Computed values

MS-B86bl run on Ta3AlB8 in P6/mmm finished: density of states within about 0.4 eV of the Fermi level = 0.235 states/eV per atom
HSE06 run on Sr3NbSn2O9 in P-3m1, no. 164 (remark: doubtful: the run may have ended in a false, metastable or unconverged electronic or spin state) finished: density of states within about 0.4 eV of the Fermi level = 0.233 states/eV per atom
SOGGA11 run on Zr4W4Al3Ga in Amm2, no. 38, on the lattice of Zr4Nb4Al3Ga finished: density of states within about 0.4 eV of the Fermi level = 0.604 states/eV per atom
PBEsol run on FePtNi10 in C2/m, no. 12, -0.8% uniaxial strain along [010] finished: density of states within about 0.4 eV of the Fermi level = 1.264 states/eV per atom, spin polarisation near the Fermi level = -57.66 %, largest spin moment on one atom = 2.923 μB, energy relative to the unstrained cell = 0.375 meV/atom, uniaxial stress, positive in tension = -1.349 GPa
AM05 run on MgSn2As2 in C2/m, no. 12 finished: density of states within about 0.4 eV of the Fermi level = 0.282 states/eV per atom
M06-SX run on SnZr3STe7 in P3m1 finished: density of states within about 0.4 eV of the Fermi level = 0.128 states/eV per atom
HSE06 run on SrAgZnGa in Cm finished: density of states within about 0.4 eV of the Fermi level = 0.385 states/eV per atom
PBEsol run on TiSe2 in Fd-3m, on the lattice of TiS2 finished: density of states within about 0.4 eV of the Fermi level = 0.324 states/eV per atom
PBEsol run on fluorite-type CuAl2 in Fm-3m, no. 225 finished: density of states within about 0.4 eV of the Fermi level = 0.291 states/eV per atom, highest zone-centre vibration of the computed cell = 327.0 cm⁻¹
AM05 run on AgAl in P4/nmm, no. 129 finished: density of states within about 0.4 eV of the Fermi level = 0.240 states/eV per atom
HSE06 run on Zr3Sc3Ru2Pd4 in I4/mmm, no. 139, -1.6% biaxial strain in the (110) plane finished: density of states within about 0.4 eV of the Fermi level = 0.491 states/eV per atom, energy relative to the unstrained cell = 7.943 meV/atom, mean in-plane stress, positive in tension = -4.551 GPa
r²SCAN+rVV10 run on Sc3HfZr2Ni6 in C2/m, no. 12, +2% biaxial strain in the (001) plane, other dimensions held finished: density of states within about 0.4 eV of the Fermi level = 0.791 states/eV per atom, energy relative to the unstrained cell = 10.84 meV/atom, mean in-plane stress, positive in tension = 5.253 GPa
r²SCAN run on ordered FeSn0.5Ge0.5 in Immm, no. 71 finished: density of states within about 0.4 eV of the Fermi level = 0.595 states/eV per atom
r²SCAN run on antiperovskite La3SnN finished: density of states within about 0.4 eV of the Fermi level = 0.662 states/eV per atom, highest zone-centre vibration of the computed cell = 306.0 cm⁻¹
HSE06 run on HfTaTi3Ir in R3m, no. 160 finished: density of states within about 0.4 eV of the Fermi level = 0.741 states/eV per atom, highest zone-centre vibration of the computed cell = 407.4 cm⁻¹
BEEF-vdW run on TaTiN2 in P31m, no. 157 finished: density of states within about 0.4 eV of the Fermi level = 0.416 states/eV per atom